DFT results

Calculations on Sb substituting for Bi in Ba4Bi3 (I-43d) (1 in 12) with r2SCAN yield a substitution energy of -0.26 eV.

Calculations on Al-site Cd (CdAl) in AlAgS2 (#156) (substituted fraction x = 1/9) with SevenNet-0 (machine-learned potential) yield a substitution energy of 2.07 eV.

Calculations on Al-site Ga (GaAl) (site 2 of 3) in Al5Mo (#182) (substituted fraction x = 1/30) with LDA (remark: doubtful: it includes the strain energy of another functional's geometry) yield a substitution energy of 0.37 eV.

Calculations on Si substituting for Sb in Cu3SbSe4 (I-42m) (1 in 4) with r2SCAN yield a substitution energy of -1.03 eV.

Calculations on Sb substituting for Ge in Ti2SiGe (P2/m) (under +1.5% of biaxial strain in the (001) plane (on the ordered crystal's own axes), 1 in 6) with PBE (remark: doubtful: it includes the strain energy of another functional's geometry) yield a substitution energy of 0.67 eV.

With rev-vdW-DF2, we obtain for Ge at a substitutional site (GeSb) in rhombohedral Sb (substituted fraction x = 1/32) (remark: doubtful: it includes the strain energy of another functional's geometry) a substitution energy of 0.22 eV.

Calculations on Mg substituting for Ag in CsRbAgInBr6 (F-43m) (1 in 4) with PBEsol yield a substitution energy of -2.62 eV.

With PW91, we obtain for S-site P (PS) (6-fold site) in FeCsS2 (#44) (substituted fraction x = 1/16) (remark: doubtful: it includes the strain energy of another functional's geometry) a substitution energy of 1.54 eV.

With MACE-MPA-0 (machine-learned potential), we obtain for Cu substituting for Pt in Mg2PtSi (P63/mmc) (1 in 8) a substitution energy of 2.29 eV.

With WC, we obtain for Si-site Ge (GeSi) in FeSi-type RuSi (#198) (substituted fraction x = 1/16) (remark: doubtful: it includes the strain energy of another functional's geometry) a substitution energy of 0.92 eV.

With PBE+D3(BJ), we obtain for As substituting for Zn in Li3Zn (Fm-3m) (1 in 8) (remark: doubtful: it includes the strain energy of another functional's geometry) a substitution energy of -2.28 eV.

Calculations on Hf substituting for Ti (next to 3 S and 3 Se) in Ti3SeS2 (Cm) (1 in 18) with PBEsol yield a substitution energy of 0.21 eV.

Calculations on Hf-site Bi (BiHf) in Zr2HfS6 (#164) (substituted fraction x = 1/4) with rev-vdW-DF2 yield a substitution energy of 5.05 eV.

With PBEsol, we obtain for Co-site Zn (ZnCo) in Heusler SnCo2Ti (substituted fraction x = 1/16) a substitution energy of 1.13 eV.

With rev-vdW-DF2, we obtain for As substituting for S (next to 1 Hf and 2 Zr) in HfZrS4 (P2/m) (under +2% of biaxial strain in the (100) plane ({0001} on the underlying hexagonal axes), 1 in 16) a substitution energy of 2.78 eV.

With r2SCAN, we obtain for Sb substituting for Nb in WNbO4 (P-6m2) (1 in 4) (remark: doubtful: it includes the strain energy of another functional's geometry) a substitution energy of 6.84 eV.

Calculations on N-site O (ON) (next to 2 Hf and 4 Ti) in TiHfN2 (#123) (substituted fraction x = 1/16) with PBEsol yield a substitution energy of -1.62 eV.

With PBE+D3(BJ), we obtain for S-site Cl (ClS) (site 2 of 2) in SnSSe (#156) (substituted fraction x = 1/8) a substitution energy of -0.35 eV.

Calculations on Ti substituting for Ca (8-fold site) in Ca2SrMgSi2 (P21/c) (1 in 8) with PW91 (remark: doubtful: it includes the strain energy of another functional's geometry) yield a substitution energy of 1.50 eV.

With PET-OMat-S (machine-learned potential), we obtain for Ge-site In (InGe) in GeSi3 (#26) (substituted fraction x = 1/8) a substitution energy of 1.05 eV.

Calculations on Si-site B (BSi) (site 4 of 10) in Ge2Si5 (#160) (substituted fraction x = 1/30) with PET-OMat-S (machine-learned potential) yield a substitution energy of 0.63 eV.

Calculations on S-site As (AsS) (site 1 of 2) in rhombohedral WS2 (substituted fraction x = 1/24) with PET-OMAD-S+D3(BJ) (machine-learned potential) yield a substitution energy of 1.73 eV.

With optB86b-vdW, we obtain for Si at a substitutional site (SiGe) (site 1 of 2) in R8 Ge (substituted fraction x = 1/32) (remark: doubtful: it includes the strain energy of another functional's geometry) a substitution energy of 0.25 eV.

Calculations on K substituting for Cs in CsOs2O6 (I41/amd) (1 in 4) with PET-MAD-S 1.6 (machine-learned potential) (remark: doubtful) yield a substitution energy of 0.36 eV.

Calculations on N-site C (CN) in rock-salt HfN (substituted fraction x = 1/16) with PET-OMat-S (machine-learned potential) yield a substitution energy of 1.21 eV.

Calculations on Au-site Pt (PtAu) in Al3AuLa (#107) (substituted fraction x = 1/5) with r2SCAN yield a substitution energy of -1.04 eV.

Calculations on Si-site Ga (GaSi) (site 2 of 3) in Ge3Si3N8 (#6) (substituted fraction x = 1/6) with SevenNet-l3i5 (machine-learned potential) yield a substitution energy of 3.14 eV.

With PBEsol, we obtain for Nb-site Sb (SbNb) in NbTa3Hf2N6 (#187) (substituted fraction x = 1/4) a substitution energy of 6.67 eV.

Calculations on Sn-site Bi (BiSn) in SnSiO4 (#65) (substituted fraction x = 1/4) with PBE+D3(BJ) (remark: doubtful: it includes the strain energy of another functional's geometry) yield a substitution energy of 3.47 eV.

With r2SCAN+rVV10, we obtain for As substituting for Se in trigonal Se (P3121) (1 in 27) (remark: doubtful: it includes the strain energy of another functional's geometry) a substitution energy of 0.48 eV.

With PW91, we obtain for Mg-site Cu (CuMg) (11-fold site) in AuMg3 (#194) (1-in-24 doping, with -0.8% equibiaxial strain parallel to (0001)) (remark: doubtful: it includes the strain energy of another functional's geometry) a substitution energy of 0.19 eV.

Calculations on N-site B (BN) (site 2 of 2) in NbTaN (#157) (substituted fraction x = 1/9) with PET-OMat-S (machine-learned potential) yield a substitution energy of 1.83 eV.